Q: What does DFT (r2SCAN) give for InB4N5 [I-4]?
A: The Debye temperature ΘD from the average sound velocity is 1103 K.

Task: estimate the DFT-PBEsol result for BaSiOSe2 [P212121] (using the SrSiOSe2 cell parameters).
Answer: Debye temperature ΘD from the average sound velocity 242.8 K

Q: What does hybrid DFT (HSE06) give for V3WC4 [P4/mmm] (remark: doubtful)?
A: The Debye temperature ΘD from the average sound velocity is 842.8 K.

Task: estimate the DFT (LDA) result for AuAlS2 [P42/m] (remark: doubtful: it relaxed to a cell whose proportions differ from the given one's by over 8%).
Answer: Debye temperature ΘD from the average sound velocity 170.4 K

Task: estimate the PET-OMat-S (machine-learned potential) result for Ag7Ni2 [Fmmm].
Answer: Debye temperature ΘD from the average sound velocity 228.4 K

Task: estimate the DFT-PBEsol result for HfZrOsCo [F-43m].
Answer: Debye temperature ΘD from the average sound velocity 321.4 K

Q: What does DFT-PBEsol give for YAg5 [C2/m] (remark: doubtful: it relaxed to a cell whose proportions differ from the given one's by over 8%)?
A: The Debye temperature ΘD from the average sound velocity is 200.9 K.

Task: estimate the hybrid DFT (HSE06) result for Nb2NiAs [P21/m].
Answer: Debye temperature ΘD from the average sound velocity 457.1 K

Q: What does PET-OMat-S (machine-learned potential) give for Ga5Al3P6As2 [Cm]?
A: The Debye temperature ΘD from the average sound velocity is 418.6 K.

Task: estimate the DFT (r2SCAN) result for Mg2LaSbO6 [R3].
Answer: Debye temperature ΘD from the average sound velocity 500.6 K

Q: What does DFT-PBEsol give for La4SbP2S [P2/m]?
A: The Debye temperature ΘD from the average sound velocity is 294.9 K.

Q: What does GAM give for Pd2SSe [P-4m2]?
A: The Debye temperature ΘD from the average sound velocity is 190.7 K.

Task: estimate the DFT (r2SCAN) result for CaBeAsH [P3m1].
Answer: Debye temperature ΘD from the average sound velocity 529.8 K

Task: estimate the DFT-PBEsol result for Mo2RhCo [P4/mmm].
Answer: Debye temperature ΘD from the average sound velocity 508.8 K

Task: estimate the DFT-PBEsol result for Li3VO4 [C2/m].
Answer: Debye temperature ΘD from the average sound velocity 769.9 K

Q: What does DFT (r2SCAN) give for Al6PAs5 [R3]?
A: The Debye temperature ΘD from the average sound velocity is 420.9 K.